Computed values

Compound & Symmetry & Functional & Result \\
\hline
La2Al2Si & Cmcm, #63 & r²SCAN & electrons per atom (filled shells, Si 3p) 3.0; band centre from the Fermi level (filled shells, Si 3p) -2.23 eV \\
C7H10FO7PS & P-1 & r2SCAN+rVV10 & electrons per atom (filled shells, C 2p) 2.8; band centre from the valence band top (filled shells, C 2p) -4.36 eV; electrons per atom (filled shells, H 1s) 0.5; band centre from the valence band top (filled shells, H 1s) -6.43 eV; electrons per atom (filled shells, P 3p) 1.3; band centre from the valence band top (filled shells, P 3p) -6.06 eV \\
AuGaAl & F-43m, #216 & r²SCAN & electrons per atom (filled shells, Al 3p) 2.0; band centre from the Fermi level (filled shells, Al 3p) -4.14 eV \\
Ba2NiRuGa6 & R-3m, #166 & r²SCAN & electrons per atom (filled shells, Ba 5p) 5.9; band centre from the Fermi level (filled shells, Ba 5p) -13.80 eV; electrons per atom (filled shells, Ni 3d) 8.9; band centre from the Fermi level (filled shells, Ni 3d) -2.40 eV; electrons per atom (filled shells, Ru 4d) 7.5; band centre from the Fermi level (filled shells, Ru 4d) -2.53 eV \\